formula & space group & case & method & remark & ¹⁷O Fermi contact term [MHz] & ¹⁷O dipolar hyperfine coupling T (A∥ = a_iso + 2T) [MHz] & e²qQ/h for ¹⁷O [MHz] & Voronoi atomic spin population ρ [electrons] \\
\hline
o-HfO2 & Pca21 & La–vacancy complex (LaHf–VO), charge 0, spin 1/2, on the O site with 3 Hf at a mean 2.10 Å, about C1 symmetry, nucleus: O with 4 Hf at 2.04 to 2.25 Å, 5.47 Å from the atom with the most spin & PBEsol on HSE06 geometries & the electron may be partly the host's own & -8.57 & -1.52 & -1.01 & 0.011 \\